Calculated properties

## the reactant complex of the gas-phase oxidative addition CuCp + H2O → CuHCp(OH), singlet
PW6B95-D3(BJ)//ωB97X-D3(BJ) results
remark: not checked against measurements
enthalpy at 298 K relative to the separated reactants: -75.0 kJ/mol

## alpha-Al2O3, (H_i–Ca_Al) defect complex, charge +2, spin 1, about C1 symmetry, nucleus: H with 1 O at 0.99 Å, part of the defect, 6.44 Å from the atom with the most spin
HSE06 hybrid DFT results
principal ¹H hyperfine value (smallest in size): -0.15 MHz
principal ¹H hyperfine value (middle in size): -0.52 MHz
principal ¹H hyperfine value (largest in size): 1.08 MHz

## (0001)-oriented wurtzite Al0.86Sc0.14N between short-circuited niobium-terminated NbN(111) electrodes, 8-cation-plane alloy slab with ordered zigzag chains of the minor cation, NbN in the NaCl structure epitaxially strained to the slab, atomically abrupt contacts, no domain walls
r2SCAN+rVV10 results
remark: not checked against measurements
out-of-plane electric field in the film (negative if it opposes the polarization): 5.9 MV/cm

## a-InGaZnO (In:Ga:Zn = 2:3:1), Ga atom (neighbours O at 1.83, 1.91, 1.92 and 1.99 Å; H at 1.76 Å; nearest metal Ga at 2.93 Å; 1.76 Å from the defect) at an O vacancy holding one H (charge -1; as H on metal; the missing O was bonded to 1 In, 2 Ga and 1 Zn; nearest metals Zn at 1.6 Å, Ga at 2.0 Å, Ga at 2.1 Å, In at 2.5 Å and Ga at 2.9 Å)
r2SCAN meta-GGA results
remark: such values missed their lab check; a learned potential made the glass; it may ionize in a larger cell; metals trap two of the electrons, and in HSE06 such forms are almost never as stable as charge +1
quadrupole coupling C_Q of ⁷¹Ga: -17.0 MHz
field-gradient asymmetry η: 0.74

## N dangling bond back-bonded to two Si with F added, near the interface of Si3N4 with the polar faces of GaN, interface 1 between GaN (Ga face, (0001)) and amorphous Si3N4, 5.4 Å into the Si3N4
TASK results
remark: one site in one model; shallow levels aren't counted; a lower structure may be missing; the passivant doesn't stay bonded at the defect; the defect moves or rebonds away from this site
stable charge with the Fermi level at the VBM of GaN: -1 e
stable charge with the Fermi level at the CBM of GaN: -2 e

## CoSi (P213), free-standing 0.62 nm thick (110) film, 12 atomic layers, both faces Si-terminated and cut 0.58 Å above the next Co/Si layer, with 3.7 Cl atoms/nm² adsorbed in an ordered layer on the top face, 300 K, current along [1-10]
r2SCAN meta-GGA results
remark: not checked against measurements; magnetic here, unlike the bulk, perhaps spuriously; functionals differ widely on its moments; very sensitive to the Fermi level
ballistic conductance per width: 0.790 G₀/nm
ballistic conductance per cross-sectional area: 0.0988 ×10¹⁵ S/m²
ratio to the bulk's ballistic conductance per area: 1.50
ratio to the bulk's conductivity (at the same constant relaxation time): 2.67
share of the ballistic conductance in the majority spin channel: 87 %
ratio to the clean film's ballistic conductance (along the same crystal direction): 0.612

## Si at the bcc W Σ13 (431)[-111] symmetric tilt boundary, 1 solute atom per 1.02 nm²
DFT (PBEsol) results
remark: only its sign in r2SCAN was checked against measurements
Rice-Wang change in the work of separation per solute atom (negative if embrittling) (solute at its most stable site on either fracture surface): -0.96 eV

## HF/H3PO4-mediated aqueous cleavage of the B-O bond, borosilicate glass cluster model B(OH)F-OSi(OH)3, 3 additional explicit water molecules, 1 M preassociated etchant, associative pathway
PBE0-D3(BJ)/SMD//B3LYP-D4 results
remark: this method missed its lab check; rough, as its top isn't a saddle
Gibbs energy barrier at 25 °C (largest rise from the reactants or any minimum reached first): 48.5 kJ/mol
log10 of the Eyring rate per bond in s⁻¹ (25 °C, 1 mol/L of preassociated etchant): 4.3

## As1 Ga1, (Va_As–Zn_Ga) defect complex, charge -1, spin 1/2, about Cs symmetry, nucleus: Ga with 4 As at 2.45 to 2.46 Å, 4.15 Å from the atom with the most spin
DD-PBE0 on HSE06 geometries results
remark: this charge is never the stable one
net spin on the atom (in its Voronoi cell): 0.025 electrons

## amorphous Ga-Zn-O with Ga:Zn = 1:5, O atom (bonded to 1 Ga and 3 Zn at 1.95 to 2.02 Å), defect-free, melt-quenched sample 3
r2SCAN meta-GGA results
remark: such values missed their lab check; a learned potential made the glass
quadrupole coupling C_Q of ¹⁷O: -1.43 MHz
field-gradient asymmetry η: 0.53

## grain boundary diffusion of Ru along the Σ5 (310)[001] symmetric tilt grain boundary in fcc Rh
DFT (PBEsol) results
remark: the same calculation in r2SCAN missed its lab check
activation energy including any defect formation (along [001]): 1.56 eV

## c-In2O3, (N_O–Mg_In) defect complex, charge +2, spin 1, on the In site with 6 O at a mean 2.19 Å, about C1 symmetry, nucleus: O with 4 In at 2.16 to 2.23 Å, 2.84 Å from the atom with the most spin
DD-PBE0 on HSE06 geometries results
isotropic ¹⁷O hyperfine coupling a: -4.26 MHz
axial ¹⁷O hyperfine coupling b (A∥ = a + 2b): -1.89 MHz
quadrupole coupling eQVzz/h of ¹⁷O: -1.05 MHz
net spin on the atom (in its Voronoi cell): 0.030 electrons

## clean GaAs(001)-β2(2×4), neutral Ge atom on Ga's site, 2.55 nm² cell
r2SCAN+rVV10 results
remark: this method missed its lab check; includes a rearrangement of the surface
segregation energy from the sixth atomic layer to the second atomic layer (a fourfold site) (negative if favourable): -0.40 eV
segregation energy from the sixth atomic layer to the fourth atomic layer (negative if favourable): -0.27 eV

## TaSi2 (P6222), Os migration by the vacancy mechanism, on Ta's site, paired with a vacancy of Ta
r2SCAN meta-GGA results
Bader charge of Os (at the transition state): -1.08 e
magnetic moment of Os (at the transition state): 0.01 μB
relaxation volume (at the transition state): -1.4 Å³
shortest Os-Si distance (at the transition state): 2.53 Å
shortest Os-Ta distance (at the transition state): 3.21 Å

## reaction Al(iPr-amd)(CH3)* → Al(CH3)* + iPr-amd* on Co(0001), iPr-amd: N,N'-diisopropylacetamidinate
rev-vdW-DF2 results
remark: this method missed its lab check
activation barrier from the adsorbed reactant: 0.50 eV

## hafnon (HfSiO4), (Ti_Hf–P_Si) defect complex, charge -3, spin 1, about C1 symmetry, nucleus: O with 1 Si at 1.60 Å, 1 Ti at 2.10 Å and 1 Hf at 2.13 Å, 2.1 Å from the atom with the most spin
HSE06 hybrid DFT results
isotropic ¹⁷O hyperfine coupling a: 5.29 MHz
axial ¹⁷O hyperfine coupling b (A∥ = a + 2b): -0.18 MHz
quadrupole coupling eQVzz/h of ¹⁷O: -2.75 MHz
field-gradient asymmetry η: 0.64
net spin on the atom (in its Voronoi cell): 0.043 electrons
net s spin on the atom (in its PAW sphere): -0.001 electrons

## borophosphosilicate glass with three B and two P to 14 Si (modelled as Si28B6P4O75), reaction Si-O + CH3OH → Si-OCH3 + H-O of one molecule with one Si-O bond, at one 1.61 Å bond picked as typical, with the attacked Si bonded to 4 O, and the leaving O to 2 Si at an angle of 137° to the bond, with the molecule beside it, before it reacts
r2SCAN+rVV10 results
remark: the glass is a bond-switching model
Bader charge of the attacked Si: 3.27 e
Bader charge of the leaving O: -1.63 e
Bader charge of the molecule's O: -1.22 e
Bader charge of the transferred H: 0.65 e

## bare InAs(110), surface As atom (bonded to H and 3 In; 0.4 Å below the adsorbate-free surface's top heavy atom) beside the adsorbed product of the step H2S → SH* + H* (H2S dissociates at a bond to H), coverage 0.64 per nm²
HSE06 ΔSCF on r2SCAN+rVV10 geometries results
remark: its lab check passed, but had no case like this; the product may have lower forms
core-level As 3d5/2 binding-energy shift (relative to the substrate's own line): 0.60 eV

## Ni(CH2CHCH2)2 adsorbed on Al-terminated NiAl(100)
optB88-vdW//rev-vdW-DF2 results
remark: the same calculation in rev-vdW-DF2 missed its lab check
adsorption energy (negative if bound): -3.73 eV
formation energy (against Ni(s), CH4(g) and H2(g)): 3.53 eV

## reaction 5 TiI4(g) + 29/3 SiH3CH3(g) → Ti5Si3(s) + 20/3 SiI3CH3(g) + 13 H2(g) + 3 CH4(g)
optB88-vdW//rev-vdW-DF2 results
remark: this method missed its lab check, putting depositions too far uphill
electronic reaction energy: 1.71 eV
reaction free energy with each gas at 1 bar (200 °C): -1.81 eV
reaction free energy with each gas at 1 bar (300 °C): -2.47 eV
reaction free energy with each gas at 1 bar (400 °C): -3.18 eV

## Ga1 N1, (Mg_Ga–Li_Ga) defect complex, overall spin moment 1 μB when the defect charge is 0, 2 μB when it is -1, metastable arrangement when it is -1
HISS + one-dimensional multiphonon theory with HSE06 coupling results
remark: a lower electronic state was found; such values missed their lab check badly, and real capture can be far faster
direct multiphonon capture cross-section at 300 K (electron capture at charge 0): 4.4e-14 cm²

## ferroelectric orthorhombic (Pca2_1) Hf0.5Zr0.5O2(001) sandwiched between RuAl(110) electrodes under short-circuit conditions, 8 cation planes thick, ordered alloy, CsCl-type RuAl strained to fit the film, abrupt single-domain model, polarization counted from cubic fluorite, with 1/2 N added for each outermost cation at its top interface, polarized away from the top interface, planes counted from the interface that the polarization points away from
r2SCAN+rVV10 results
remark: not checked against measurements
density of states at the Fermi level in cation plane 1: 0.048 per eV per cation
density of states at the Fermi level in cation plane 2: 0.0033 per eV per cation
density of states at the Fermi level in cation plane 3: 0.00020 per eV per cation
density of states at the Fermi level in cation plane 4: 1.6e-05 per eV per cation
density of states at the Fermi level in cation plane 5: 3.2e-05 per eV per cation
density of states at the Fermi level in cation plane 6: 0.00038 per eV per cation

## hydroxylated α-cristobalite SiO2(101) (single silanols, 4.9 OH/nm²), Zn atom (bonded to 2 O of the surface) of the adsorbed product of the step O-ZnCl* + H → O-Zn* + HCl (earlier: ZnCl2 binds at O-H and loses Cl as HCl), adsorbed at a surface density of 0.61 × 10¹⁴ per cm²
HSE06 ΔSCF on r2SCAN+rVV10 geometries results
remark: not checked against measurements; the product may have lower forms; about the mean of a spin-split line
core-level Zn 2p3/2 binding-energy shift (relative to Zn bonded to 2 Cl in gaseous ZnCl2): -2.07 eV

## short-circuited Rh(110)/Hf0.5Zr0.5O2(001)/Rh(110) capacitor with a polar Pca2_1 film, 8 cation planes thick, ordered alloy, fcc Rh strained to fit the film, abrupt single-domain model, polarization counted from cubic fluorite, polarized from bottom to top, with one O moved from the film's outermost layer into the electrode at the bottom interface, one per 79 Å², neutral cell
PBEsol on r2SCAN+rVV10 geometries results
remark: the same calculation in r2SCAN+rVV10 missed its lab check; an electrode reconstructed; the defect may be spread over several sites
energy to move that O into the electrode: 3.02 eV

## polar orthorhombic (Pca21) Hf0.5Zr0.5O2 with Sn on 6.25% of the cation sites, (111) film at +2% biaxial strain, one quasi-random Hf15Zr15Sn2O64 cell, uniform polarization reversal with oxygen crossing the cation planes, through Pbcm
DFT-LDA results
remark: the same calculation in r2SCAN+rVV10 missed its lab check; real films switch at far lower fields
intrinsic coercive field from the path's steepest slope (forward): 16.3 MV/cm
intrinsic coercive field from the path's steepest slope (backward): 17.5 MV/cm

## rutile GeO2 (P42/mnm), Fe on Ge's site, charge 0, spin 1, about D2h symmetry, nucleus: O with 3 Ge at 1.87 to 1.91 Å, 3.45 Å from the atom with the most spin, mean of 4 alike
DD-PBE0 on HSE06 geometries results
isotropic ¹⁷O hyperfine coupling a: -1.04 MHz
axial ¹⁷O hyperfine coupling b (A∥ = a + 2b): -0.38 MHz
quadrupole coupling eQVzz/h of ¹⁷O: 7.95 MHz
net spin on the atom (in its Voronoi cell): 0.001 electrons

## Ga vacancy near the HfO2/GaAs(110) interface, in GaAs, 3.3 Å off interface 2, lower face (110) of GaAs against HfO2, bonded to 4 As
r2SCAN meta-GGA results
remark: one site in one model; a metastable level in HSE06; the defect moves or rebonds away from this site; the same calculation in HSE06 missed its lab check
transition level above valence band of GaAs (+1/0): 0.48 eV

## reaction 3 HfSi(s) + SiH3CH3(g) → 2 HfSi2(s) + HfC(s) + 3 H2(g)
rev-vdW-DF2 results
remark: not checked against measurements
electronic reaction energy: -0.06 eV
reaction free energy with each gas at 1 bar (200 °C): -1.36 eV
reaction free energy with each gas at 1 bar (300 °C): -1.55 eV
reaction free energy with each gas at 1 bar (400 °C): -1.76 eV

## Al2 As1 Sb1 (No. 115), Mo_i defect, atomically ordered alloy, growth limit most favourable to defect formation, molybdenum chemical potential of -0.18 eV measured from the element
r2SCAN+rVV10 with HSE06 band edges results
remark: a lower state may be missing; not checked against measurements
formation energy with Fermi level at valence band top (charge +2): 1.63 eV
formation energy with Fermi level at valence band top (charge +1): 1.87 eV
formation energy with Fermi level at valence band top (charge 0): 2.71 eV
formation energy with Fermi level in mid gap: 2.53 eV

## Si0.5Ge0.5(100)-(2×1):H surface (initially one H per dimer atom) with HCl added at a coverage of 3.3 nm⁻², recoil ejection of H from the surface, H atom 2.10 Å below the topmost atom, with 1 H-Ge bond to the surface, recoil along the outward surface normal, 1.22 nm² cell, 0 K
PBEsol on r2SCAN geometries results
remark: not checked against measurements
frozen-atom removal energy (to take neutral H far away with every atom frozen): 3.18 eV

## the reaction Hf(N(CH3)2)3* → Hf(N(CH3)2)2* + N(CH3)2* on Si-terminated HfSi(210) (axes b < c < a)
rev-vdW-DF2 results
remark: the saddle has no imaginary mode on a rigid slab
Hf-N distance in the transition state (breaking bond): 3.79 Å
net Bader charge on the adsorbate in the transition state: -0.14 e
zero-point correction to the forward barrier: -0.05 eV

## the aqueous cleavage of the Si-N bond of SiF3-NHSiH3 (a cluster model of silicon nitride) by water, 1 further explicit water, in pure water, associative path
LC-ωPBE-D3(BJ)/SMD//B3LYP-D4 results
remark: this method missed its lab check
Gibbs energy of the reactant complex relative to the separated reactants (25 °C): 18.7 kJ/mol
Gibbs energy of the first transition state relative to the separated reactants (Si-O forms, 25 °C): 24.0 kJ/mol
Gibbs energy of the first intermediate relative to the separated reactants (adduct, 25 °C): 12.7 kJ/mol
Gibbs energy of the second transition state relative to the separated reactants (2 H transfers, 25 °C): 55.6 kJ/mol
Gibbs energy of the second intermediate relative to the separated reactants (adduct, 25 °C): -21.1 kJ/mol
Gibbs energy of the product complex relative to the separated reactants (25 °C): -43.8 kJ/mol